With r2SCAN, we obtain for an In atom (bonded to 5 O; 3.96 Å from the defect) at an O vacancy (charge 0; the missing O was bonded to 2 In and 1 Zn; nearest metals Zn at 1.6 Å, In at 1.9 Å, In at 2.5 Å, Ga at 3.0 Å and Ga at 3.5 Å) in amorphous InGaZnO4 with a low mass density of 4.75 g cm⁻³ (remark: not checked against measurements; a learned potential made the glass; with the core hole its sign may differ) an In 1s XPS binding energy shift (initial-state approximation) referenced to the mean of all In sites in the defect-free film of -0.02 eV and a defect-induced initial-state shift in the In 1s binding energy of the same atom of 0.01 eV. With r2SCAN, we obtain for an In atom (bonded to 5 O; 3.54 Å from the defect) at an O vacancy (charge 0; the missing O was bonded to 2 In and 1 Zn; nearest metals In at 1.3 Å, In at 2.2 Å, Zn at 2.8 Å, Ga at 3.2 Å and In at 3.5 Å) in amorphous In-Ga-Zn oxide (In:Ga:Zn = 3:1:1) (remark: not checked against measurements; a learned potential made the glass; includes a lasting rearrangement of the glass; with the core hole its sign may differ) an In 1s XPS binding energy shift (initial-state approximation) referenced to the mean of all In sites in the defect-free film of -0.27 eV and a defect-induced initial-state shift in the In 1s binding energy of the same atom of -0.15 eV. Calculations on an In atom (with a share of the trapped electrons; neighbours O at 2.23, 2.37, 2.50 and 2.50 Å; nearest metal Zn at 2.98 Å; 2.7 Å from the defect) at interstitial H (charge -1; as a hydroxyl; nearest metals Zn at 2.5 Å, In at 2.7 Å, Ga at 2.8 Å, In at 2.8 Å and In at 3.0 Å) in amorphous In-Ga-Zn oxide (In:Ga:Zn = 1:3:2) with r2SCAN (remark: not checked against measurements; a learned potential made the glass; metals trap two of the electrons, and in HSE06 such forms are almost never as stable as charge +1; includes a lasting rearrangement of the glass; without the cell's charged background, about 0.2 eV higher per unit of positive charge; with the core hole its sign may differ) yield an In 1s XPS binding energy shift (initial-state approximation) referenced to the mean of all In sites in the defect-free film of 0.43 eV and a defect-induced initial-state shift in the In 1s binding energy of the same atom of 0.13 eV. Calculations on an In atom (bonded to 5 O; 3.87 Å from the defect) at interstitial H (charge -1; as H on metal; nearest metals Zn at 1.6 Å, In at 1.8 Å, In at 3.0 Å, Ga at 3.2 Å and In at 3.2 Å) in amorphous In-Ga-Zn oxide (In:Ga:Zn = 4:1:1) with r2SCAN (remark: not checked against measurements; a learned potential made the glass; usually not the lowest form at this charge; without the cell's charged background, about 0.2 eV higher per unit of positive charge; with the core hole its sign may differ) yield an In 1s XPS binding energy shift (initial-state approximation) referenced to the mean of all In sites in the defect-free film of -0.12 eV and a defect-induced initial-state shift in the In 1s binding energy of the same atom of -0.10 eV. With r2SCAN, we obtain for an In atom (bonded to 6 O; 3.82 Å from the defect) at interstitial H (charge +1; as a hydroxyl; nearest metals Zn at 2.2 Å, In at 2.5 Å, In at 2.6 Å, In at 2.7 Å and In at 2.9 Å) in amorphous In-Ga-Zn-O (In:Ga:Zn = 10:1:1) (remark: not checked against measurements; a learned potential made the glass; without the cell's charged background, about 0.2 eV higher per unit of positive charge; with the core hole its sign may differ) an In 1s XPS binding energy shift (initial-state approximation) referenced to the mean of all In sites in the defect-free film of -0.25 eV and a defect-induced initial-state shift in the In 1s binding energy of the same atom of 0.10 eV. Calculations on an In atom (bonded to 6 O; 3.83 Å from the defect) at an O vacancy (charge +2; the missing O was bonded to 3 In; nearest metals In at 2.5 Å, In at 2.9 Å, In at 3.2 Å, In at 3.6 Å and In at 3.8 Å) in glassy In2O3 with r2SCAN (remark: not checked against measurements; a learned potential made the glass; includes a lasting rearrangement of the glass; without the cell's charged background, about 0.2 eV higher per unit of positive charge; with the core hole its sign may differ) yield an In 1s XPS binding energy shift (initial-state approximation) referenced to the mean of all In sites in the defect-free film of -0.29 eV and a defect-induced initial-state shift in the In 1s binding energy of the same atom of 0.01 eV. With r2SCAN, we obtain for an In atom (bonded to 4 O and 1 H; to 5 O without the defect; 2.07 Å from the defect) at an O vacancy holding one H (charge -1; as H on metal; the missing O was bonded to 3 In and 1 Ga; nearest metals In at 1.8 Å, In at 2.4 Å, Ga at 2.6 Å, In at 3.5 Å and In at 3.6 Å) in amorphous In-Ga-Zn-O (In:Ga:Zn = 2:1:1) (remark: not checked against measurements; a learned potential made the glass; it may ionize in a larger cell; metals trap two of the electrons, and in HSE06 such forms are almost never as stable as charge +1; includes a lasting rearrangement of the glass; without the cell's charged background, about 0.2 eV higher per unit of positive charge; with the core hole its sign may differ) an In 1s XPS binding energy shift (initial-state approximation) referenced to the mean of all In sites in the defect-free film of -0.18 eV and a defect-induced initial-state shift in the In 1s binding energy of the same atom of 0.02 eV. With r2SCAN, we obtain for an In atom (neighbours O at 2.02, 2.14, 2.19, 2.26 and 2.29 Å; H at 1.94 Å; nearest metal In at 3.07 Å; 1.94 Å from the defect) at an O vacancy holding two H (charge +2; as one H on metal and a hydroxyl; the missing O was bonded to 3 In and 1 Zn; nearest metals In at 2.0 Å, Zn at 2.1 Å, In at 2.3 Å, In at 2.7 Å and Ga at 3.1 Å) in amorphous In-Ga-Zn-O (In:Ga:Zn = 4:2:3) (remark: not checked against measurements; a learned potential made the glass; without the cell's charged background, about 0.2 eV higher per unit of positive charge; with the core hole its sign may differ) an In 1s XPS binding energy shift (initial-state approximation) referenced to the mean of all In sites in the defect-free film of -0.05 eV and a defect-induced initial-state shift in the In 1s binding energy of the same atom of 0.26 eV.